First-principles data

PbAlF$_5$ (I4/m) by r2SCAN meta-GGA → formation enthalpy -3.3 eV/atom
MgGa$_2$GeN$_4$ (I-42m) by r2SCAN meta-GGA → conduction-band effective mass 0.22 m_e
Mn3FeO8 (R-3m) by r2SCAN+U+rVV10 → effective density of states in the valence band at 300 K 1.1e+20 cm^-3, separation of the two highest valence bands in the VBM spin channel 0.37 eV, splitting between the highest spin-up and highest spin-down valence states 0.24 eV
VNi$_3$Ir (Cm) by r2SCAN meta-GGA → saturation magnetic polarisation J$_s$ 0.31 T, spin polarization ratio at the Fermi level -50 %
CoNbTe2 (P21/c) by r2SCAN+rVV10 → Co-site V$_{zz}$ 5.52 ×10²¹ V/m², cobalt electric field gradient (EFG) asymmetry parameter 0.76, modulus of the cobalt nuclear quadrupole coupling e²Qq/h 56.0 MHz, highest Co NQR frequency 11.3 MHz, Nb-site V$_{zz}$ 8.96 ×10²¹ V/m², niobium electric field gradient (EFG) asymmetry parameter 0.26
Rb4Zn2SnGe (Amm2) by r2SCAN shifted to the HSE06 gap → long-wavelength index of refraction 3.00, high-frequency dielectric constant 9.03, refractive index at 589 nm 4.23, long-wavelength Δn 0.593, Δn at 589 nm 1.477, direct optical absorption onset E$_{onset}$ at 1 μm⁻¹ 1.09 eV
LaVB$_4$ (P6/mmm) by r2SCAN meta-GGA → formation enthalpy -0.5 eV/atom
Sr2CoTaO6 (Fm-3m) by r2SCAN+U → first-order pressure coefficient of the electronic gap 19.8 meV/GPa, calculated volumetric deformation potential of the energy gap -3.77 eV, modulus of hydrostatic compression 191 GPa
RbCu4Se3 (P4/mmm) by r2SCAN meta-GGA → unscreened intraband plasma energy 2.21 eV, minimum unscreened plasma energy over polarizations 1.09 eV, lowest plasmon excitation energy 1.06 eV, transparency window width above the plasmon energy 0.36 eV, total solar absorptance of an opaque surface 74 %, luminous transmittance T$_{lum}$ for a 10 nm thin film 73 %
BaMg$_2$Ga$_6$ (Immm) by r2SCAN meta-GGA → resistivity × MFP, worst axis 27.9 ×10⁻¹⁶ Ω m²
CaMg$_5$Cu$_2$ (Immm) by r2SCAN meta-GGA → shear elastic modulus 20.5 GPa, elastic modulus (E) 53.1 GPa, Poisson ratio (ν) 0.30, crystal density 2.78 g/cm³, modulus of hydrostatic compression 43.4 GPa, A$_U$ 2.1
CoV$_3$(PO$_4$)$_6$ (P1) by r2SCAN+U → average atomic basin volume of cobalt from Bader analysis 7.3 Å^3, average atomic basin volume of vanadium from Bader analysis 6.1 Å^3, average atomic basin volume of phosphorus from Bader analysis 2.8 Å^3, average atomic basin volume of oxygen from Bader analysis 15.4 Å^3